Calculated properties

- amorphous Al₁₅Cu₃₅Ni₁₀Zr₄₀: DFT-r2SCAN (remark: a learned potential made the glass; not converged) thermopower at 300 K 0.9 μV/K